Calculated properties

1. WO3 [P2_12_12_1, No. 19]: r2SCAN energy offset between the first and second valence bands 0.00 eV
2. ScTiTaO6 [P42nm]: r2SCAN energy offset between the first and second valence bands 0.24 eV
3. Cs2Ho2HfTe6 [C2/m, No. 12]: r2SCAN+rVV10 energy offset between the first and second valence bands 0.00 eV
4. C15H10F3N5O2 [P-1, No. 2]: r2SCAN+rVV10 energy offset between the first and second valence bands 0.15 eV